Simulation summary

According to HISS, a Si dangling bond (backed by three Si) with added S near the interface of SiO2 on Si0.75Ge0.25(001) strained to Si (depth in Si0.75Ge0.25 = 0.8 Å, relative to interface 2) (remark: one site in one model; the site was built around H, so may be tight; a lower structure may be missing; the passivant also bonds to other atoms; the defect moves or rebonds away from this site; not checked against measurements) has a binding energy of S relative to a free S atom (positive if bound), charge state +1 before and after binding of 4.45 eV and a S binding energy E_b (free-atom reference, E_F at the Si0.75Ge0.25 VBM, positive = bound) of 4.21 eV.

At the r2SCAN+rVV10 level, an O vacancy plus S close to the interface between amorphous SiO2 and a MoS2 monolayer (a-SiO2 side of interface 1, d = 1.8 Å) (remark: one site in one model; includes a wider rearrangement of the stack; not checked against measurements) shows a binding energy relative to a free S atom, positive if bound, Fermi level at the valence-band top of 1L MoS2 of 5.23 eV.

At the HSE06 hybrid DFT level, oxygen vacancy with incorporated sulfur near the interface between amorphous Al2O3 and the amorphous In3GaZn2O8 beneath it (a-In3GaZn2O8 side of interface 1, d = 0.4 Å) (remark: one site in one model; a lower structure may be missing; the passivant doesn't stay bonded at the defect; includes a wider rearrangement of the stack; an unsure charge correction; its depth differs with its charge; not checked against measurements) shows a detachment energy of sulfur as a free atom when the Fermi level lies at the valence band edge of amorphous In3GaZn2O8 of 10.08 eV and a detachment energy of sulfur as a free atom when the Fermi level lies at midgap of amorphous In3GaZn2O8 of 5.56 eV.

At the HISS level, a Si dangling bond (Si_3≡Si•) with added S near the HfO2/Si(001) interface (d = 0.6 Å into Si, interface 1: upper Si(001)/HfO2) (remark: one site in one model; the site was built around H, so may be tight; a lower structure may be missing; the passivant also bonds to other atoms; the defect moves or rebonds away from this site; not checked against measurements) shows a binding energy of S relative to a free S atom (positive if bound), charge state 0 before and after binding of 3.94 eV, a binding energy relative to an isolated S atom with the Fermi level at Si midgap (positive = bound) of 3.94 eV and a binding energy E_b with respect to a free S atom (E_F at the Si CBM, E_b > 0 if bound) of 3.72 eV.

According to HSE06 hybrid DFT, the Si dangling bond backed by N_2O, with added S, in the interface region of Si4O5N2 on a Si(001) substrate (a-Si4O5N2 side of interface 1, d = 1.9 Å) (remark: one site in one model; the site was built around H, so may be tight; a lower structure may be missing; not checked against measurements) has a binding energy of S relative to a free S atom (positive if bound), charge state 0 before and after binding of 3.40 eV, a binding energy of S relative to a free S atom (positive if bound), charge state -1 before and after binding of 4.54 eV, an energy required to remove S as a free atom with E_F at the top of the Si valence band of 2.27 eV, a binding energy relative to an isolated S atom with the Fermi level at Si midgap (positive = bound) of 2.94 eV and a binding energy E_b with respect to a free S atom (E_F at the Si CBM, E_b > 0 if bound) of 4.06 eV.

At the HISS level, an O vacancy with added S near the interface of amorphous HfO2 on amorphous InGa3Zn2O8 (0.2 Å into the amorphous HfO2 from interface 1) (remark: one site in one model; includes a wider rearrangement of the stack; a lower structure may be missing; the passivant doesn't stay bonded at the defect; an unsure charge correction; not checked against measurements) shows a detachment energy of sulfur as a free atom when the Fermi level lies at the valence band edge of amorphous InGa3Zn2O8 of 14.92 eV and a detachment energy of sulfur as a free atom when the Fermi level lies at midgap of amorphous InGa3Zn2O8 of 7.30 eV.